Simulation summary

thermal atomic layer deposition of Ru on Ru(0001) using RuO$_{4}$ and 1,3-cyclohexadiene (doses: 10 Pa for 2 s then 100 Pa for 10 s, with 5 s purges, chd: 1,3-cyclohexadiene) was studied in a mean-field microkinetic model on rev-vdW-DF2 (worse than guessing on published processes) (remark: this model missed its lab check; no growth of Ru, with solid RuO2 favoured; that may be false, as this functional puts deposition too far uphill), where its net Ru growth per cycle (100 °C) equals 0.00 atoms/nm², its net Ru growth per cycle (200 °C) equals 0.00 atoms/nm², its net Ru growth per cycle (300 °C) equals 0.00 atoms/nm² and its net Ru growth per cycle (400 °C) equals 0.00 atoms/nm².
The reaction Cl* + H* → HCl(g) (recombinative desorption) at the two atoms of one dimer (Si-Cl and C-H) on otherwise hydrogen-covered silicon (001)-(2×1) surface (2.36 nm² surface cell) was studied in transition-state theory on ωB97M-V//r2SCAN+rVV10 (remark: r2SCAN+rVV10 missed its lab check on barriers; a lower path may exist; the products lie above the transition state), where its log10 of the rate constant of crossing the barrier in s⁻¹ (400 °C) equals -8.9, its log10 of the rate constant of crossing the barrier in s⁻¹ (600 °C) equals -3.6, its log10 of the rate constant of crossing the barrier in s⁻¹ (800 °C) equals -0.3 and its log10 of the rate constant of crossing the barrier in s⁻¹ (1000 °C) equals 2.0.
an isolated neutral W–Os atom pair (lowest unrestricted SCF solution located) was studied in scalar-relativistic r2SCAN, where its net number of unpaired spins (0.45 Å apart) equals 2, its net number of unpaired spins (0.5 Å apart) equals 0.00, its net number of unpaired spins (0.6 Å apart) equals 2, its net number of unpaired spins (0.7 Å apart) equals 4, its net number of unpaired spins (0.8 Å apart) equals 4 and its net number of unpaired spins (1.2 Å apart) equals 2.
Within B2GP-PLYP-D3(BJ)//ωB97X-D3(BJ), the gas-phase dissociative electron attachment e⁻ + SiCpF3 → SiF3 + Cp⁻ (remark: not checked against measurements) is found to have a thermochemical threshold energy at 0 K of 1.64 eV.